Simulation summary

HSE06+BSE predicts that MgAl₂Se₃S (Cm) has a RI at 589 nm (incl. excitons) of 2.439. HSE06+BSE predicts that Mg2AsN3 (Cmc21) has a RI at 589 nm (incl. excitons) of 2.268. HSE06+BSE gives calcium metastannate (R3c) a RI at 589 nm (incl. excitons) of 2.048. HSE06+BSE gives ordered SrSe₀.₂₅S₀.₇₅ (Cmmm) a RI at 589 nm (incl. excitons) of 2.391. HSE06+BSE gives SrBePH (P3m1) a RI at 589 nm (incl. excitons) of 3.181. HSE06+BSE gives CaPdH₆ (R3̄m) a RI at 589 nm (incl. excitons) of 2.881. HSE06+BSE predicts that MgZn3S4 (Amm2) has a RI at 589 nm (incl. excitons) of 2.409. HSE06+BSE predicts that aluminium nitride (F4̄3m) (at a pressure of 16 GPa) has a RI at 589 nm (incl. excitons) of 2.232. Experiment gives AlN (P63mc) at ambient pressure a refractive index of 2.2. HSE06+BSE predicts that Bi₄Al₃GaO₁₂ (P1̄) has a RI at 589 nm (incl. excitons) of 2.663. HSE06+BSE gives high-temperature hexagonal barium aluminum oxide (under +3.6% shear between [11̄00] and [0001]) a RI at 589 nm (incl. excitons) of 1.790. When unstrained BaAl2O4 (P63) is measured, the refractive index is 1.683 (at 589 nm). HSE06+BSE gives MgS (P42/mnm) a RI at 589 nm (incl. excitons) of 2.223. When MgS (Fm-3m) is measured, the refractive index is 2.268 (at 589 nm, 298 K). HSE06+BSE gives Mg₂SnSiO₆ (C2/m) a RI at 589 nm (incl. excitons) of 1.907. G0W0+BSE predicts that pseudowollastonite-type strontium metasilicate has a RI at 589 nm (incl. excitons) of 1.682. As measured, SrSiO3 (C2/c) has a refractive index of 1.637 (at 589 nm, greatest principal value). G0W0+BSE predicts that Mg2SiGeO6 (C2/m) has a RI at 589 nm (incl. excitons) of 1.841. HSE06+BSE gives SnHfSi₂O₇ (C2) a RI at 589 nm (incl. excitons) of 2.151. HSE06+BSE predicts that monoclinic Ba₂BiTaO₆ (ε_[001] = -1%, uniaxial) has a RI at 589 nm (incl. excitons) of 2.450. HSE06+BSE gives strontium dialuminate (C2/c) ((001) in-plane biaxial strain of +1%) a RI at 589 nm (incl. excitons) of 1.717. When unstrained SrAl4O7 (C2/c) is measured, the refractive index is 1.614 (at 589 nm, least principal value). HSE06+BSE gives MgY₂GeO₆ (R3̄) a RI at 589 nm (incl. excitons) of 2.042. HSE06+BSE gives beta-Si3N4 (P63/m) (+2.25% shear strain between [0001] and [11-20]) a RI at 589 nm (incl. excitons) of 2.145. In experiments on unstrained Si3N4 (β, P63/m), the refractive index is 2.05 (at 589 nm, in the basal plane). HSE06+BSE gives rutile-type silicon(IV) oxide (ε_[100] = -2%, uniaxial) a RI at 589 nm (incl. excitons) of 1.850. In the lab, unstrained SiO2 (stishovite, P42/mnm) shows a refractive index of 1.799 (at 589 nm, single value). HSE06+BSE gives Al₂ZnGeO₆ (R3) (constrained to the Sc₂ZnGeO₆ lattice) a RI at 589 nm (incl. excitons) of 1.990. HSE06+BSE predicts that Zn₂Al₃GaO₈ (R3̄m) has a RI at 589 nm (incl. excitons) of 1.882. HSE06+BSE gives ZnLaLuSiO₆ (R3) a RI at 589 nm (incl. excitons) of 2.112. HSE06+BSE predicts that ordered Mg₀.₅Zn₀.₅O (I4₁/amd) (at a pressure of 5 GPa) has a RI at 589 nm (incl. excitons) of 1.958.